First-principles data

compound & system & functional & remark & segregation energy from a substitutional site in bulk Al (negative if bound) [eV] \\
\hline
Ga solute atom in the Σ7 (321)/[-111] symmetric tilt GB in face-centred cubic Al & solute replacing Al at 0.5 Å from the GB plane, coverage of 1 atom per 1.19 nm² & DFT-r2SCAN & this method missed its lab check & -0.29 \\